- TiNbRu$_4$Al$_2$ (#166), tin substitutional on niobium (SnNb), 1 of 4 replaced: r2SCAN meta-GGA near-Fermi-level density of states (DOS, window half-width ≈ 0.4 eV) 0.450 states/eV per atom
- Pt$_5$Cu$_3$Al$_2$ (#12): DFT-LDA near-Fermi-level density of states (DOS, window half-width ≈ 0.4 eV) 0.488 states/eV per atom
- CaGa$_3$Si (#107): DFT (PBE) formation energy from the elements -0.28 eV atom⁻¹
- C49-TiSi$_2$, (001) facet, 5.3 Å thin film: DFT (PBE) (remark: doubtful: it includes the strain energy of another functional's geometry) surface formation energy 1.71 J m⁻²
- tetragonal ZrO$_2$, (100) facet, 5.3 Å thin film: DFT-LDA calculated smallest direct gap 2.578 eV; vs measured: ZrO2 (tetragonal, P42/nmc): smallest direct gap = 5.87 eV (film, nanostructure, 5 nm layers in Al2O3 nanolaminate, Al2O3 absorption subtracted, optical transmission and reflection)
- ordered HfTe$_{1.5}$S$_{1.5}$ (#6), sheet, layer count 2: PBE+D3(BJ) (remark: doubtful) energy of cleavage 0.34 J m⁻²
- Ba$_2$NbTiO$_6$ (#123): DFT (PBEsol) near-Fermi-level density of states (DOS, window half-width ≈ 0.4 eV) 0.199 states/eV per atom
- InAl$_2$PAs$_2$ (#8), (010) facet, 4.1 Å thin film: PBE+D4 VBM depth below vacuum 5.50 eV
- Sn$_3$ZnO$_4$ (#25), neutral oxygen vacancy (VO) (next to 4 Sn), 32-site supercell: PBE+D3(BJ) calculated largest energy gap near the Fermi level 0.306 eV, calculated highest occupied to lowest unoccupied eigenvalue gap 0.306 eV
- Ni (Fm-3m), (111) surface, 6.1 Å film: DFT (PBE) average nearest-neighbor distance 2.463 Å, film thickness t from the outermost nuclear positions 4.002 Å, shortest interatomic contact 2.463 Å
- HfTiO4 (P21), (100) surface, 9.7 Å film: DFT (PBEsol) surface formation energy 1.44 J m⁻²
- SnGe2Te3 (Cm): DFT-LDA V/N 27.7 Å3/atom
- C, N substituting for C in a sheet, under +1.5% of biaxial strain in its plane, 12.5% N: HSE06 hybrid DFT calculated highest occupied to lowest unoccupied eigenvalue gap 0.000 eV
- Sc$_2$GaAlO$_6$ (#146), neutral scandium vacancy (VSc) (site 1 of 2), 40-site supercell: DFT (PBEsol) net spin magnetisation per cell 3 μB, largest local spin magnetic moment μ$_{spin}$ 0.346 μB
- ordered Al$_{0.5}$Ga$_{0.5}$F$_3$ (#123): HSE06@PBE calculated largest energy gap near the Fermi level 7.612 eV, calculated highest occupied to lowest unoccupied eigenvalue gap 7.612 eV
- Al3GaH12 (R-3m): DFT (PBEsol) static dielectric constant 9.8
- W5Mo (Cmmm), (010) surface, 4.5 Å film: r²SCAN+SOC near-Fermi-level density of states (DOS, window half-width ≈ 0.2 eV) 0.896 states/eV per atom
- Zn3CdSe4O12 (P-1): DFT-LDA harmonic mean of the directional hole effective masses 1.978 m_0, mixing energy relative to CdSeO$_3$ and ZnSeO$_3$ in the Pnma structure 7.407 meV/atom
- Ni$_2$PAsS$_2$ (#4), (001) facet, 16.9 Å thin film: DFT (PBE) average nearest-neighbor distance 2.250 Å, film thickness t from the outermost nuclear positions 15.53 Å, shortest interatomic contact 2.142 Å
- ZnInGaTe$_4$ (#82): PET-OMAD-S (machine-learned potential) V/N 31.0 Å3/atom
- AuCu3-type LuGa$_3$, (111) facet, 9.8 Å thin film: DFT (PBE) E$_{vac}$ − E$_F$ 4.06 eV
- Na$_4$CrSO$_8$ (#38): r2SCAN meta-GGA (remark: doubtful) electron effective mass m* 4.31 m_0
- δ-WN (P-6m2), (11-20) surface, 7.1 Å film: DFT (PBEsol) E$_{vac}$ − E$_F$ 4.59 eV; vs measured: WN (phase not stated): work function = 5 eV
- cubic BaSnO$_3$ (#221): vdW-DF2 bulk modulus K 103 GPa; vs measured: bulk modulus = 146 GPa (cubic, ceramic)
- Hf$_3$SeS$_5$, sheet: HSE06@PBE calculated band gap 1.98 eV
- WMoB2 (I-4m2), (100) surface, 7.8 Å film: DFT (PBEsol) surface formation energy 4.03 J m⁻²
- TaWTe$_4$, sheet: DFT-LDA near-Fermi-level density of states (DOS, window half-width ≈ 0.4 eV) 0.596 states/eV per atom
- AgCuSn (#139): DFT (PBEsol) bulk modulus K 89 GPa
- PbB$_2$SnO$_6$ (#148), neutral boron vacancy (VB), 40-site supercell: DFT (PBEsol) average outward displacement of the defect's nearest neighbors 0.169 Å, maximum atomic displacement in the host lattice 0.612 Å
- α-cristobalite SiO2 (P41212), neutral Si vacancy, 24-atom cell: AM05 net spin magnetisation per cell 4 μB, largest local spin magnetic moment μ$_{spin}$ 0.910 μB
- ordered In$_{0.5}$Al$_{1.5}$O$_3$ (#8), nitrogen substitutional on oxygen (NO) (site 4 of 6), with 16.7% nitrogen: DFT (PBEsol) length of lattice vector a 12.64 Å, b 3.015 Å, c-axis length 5.823 Å, average distance from the impurity site to the 4 nearest atoms 2.066 Å, relative variation of the volume per atom 2.109 %
- HfSnO$_4$ (#88): DFT (PBE) formation energy from the elements -2.46 eV atom⁻¹